First-principles data

hybrid DFT (HSE06) run on O vacancy with added NH near the interface of SiO2 on the polar faces of 4H-SiC (model 3), 0.8 Å from interface 1 on the amorphous SiO2 side, Si-face (0001) 4H-SiC/SiO2 interface (remark: one site in one model; the passivant doesn't stay bonded at the defect; its rebonding leaves an atom further out short of a bond) finished: total spin moment in charge state +2 = 0.00 Bohr magnetons